First-principles data

* cubic Cr2Ru (Fd-3m), neutral Cr vacancy (V_Cr), supercell size: 24 atoms, chemical potential limit: Ru-rich: r2SCAN+SOC (remark: doubtful: it includes the strain energy of another functional's geometry) energy of formation 1.83 eV
* hexagonal Mg6CoSn2 (P-62m), Al atom occupying a Mg lattice site (Al_Mg) (13-fold site), 1 out of 18: HSE06 hybrid DFT (remark: doubtful: it includes the strain energy of another functional's geometry) ΔE_sub 0.24 eV
* Pt3Ni4 (Immm), (010) surface, 5.4 Å film: r2SCAN meta-GGA magnetic moment per atom 0.68 Bohr magnetons per atom
* monoclinic MoIr4Cu3Al4 (C2): r2SCAN meta-GGA lattice parameter a 8.154 Å, lattice parameter b 4.644 Å, length of lattice vector c 8.709 Å
* Mn3Ga2Al2, (100) thin film, ≈8-Å-thick layer with the outermost Al substituted by Sn, indices in the ordered crystal's lattice basis: HSE06 hybrid DFT magnetic moment per atom 1.41 Bohr magnetons per atom
* Ca2LaCu4Si4 (Immm), neutral Cu-on-Si antisite (3-fold site), 33-atom cell: DFT-LDA mean density of states in a window of roughly ±0.4 eV centred on EF 0.451 states/eV per atom
* trigonal Nb3TeI7 (P3m1), atomically thin sheet, 2-layer-thick film: r2SCAN+D3(BJ) computed VBM–CBM gap 0.23 eV
* tetragonal UNCl (P4/nmm): PBEsol+SOC magnetic moment per atom 0.53 Bohr magnetons per atom
* Ga3AlSe4 (P63mc), neutral Se vacancy (site 4 of 4), 48-atom cell: optB88-vdW computed widest gap in the density of states around EF 0.455 eV, computed gap between the highest occupied and lowest unoccupied levels 0.455 eV
* TiFe2Al5 (I4/mmm), (100) surface, 7.8 Å film: r2SCAN meta-GGA surface energy γ 1.82 J/m^2
* (100) tetragonal Cd2SnGeP4 surface (I-4), slab thickness = 14.5 Å: MS0 VBM depth below vacuum 5.15 eV
* Ba3SrCa2Pd3Ag3 (C2): DFT (PBEsol) polycrystalline longitudinal sound velocity 3.094 km s⁻¹, polycrystalline transverse sound velocity 1.642 km s⁻¹, elastic Debye temperature θD 179.0 K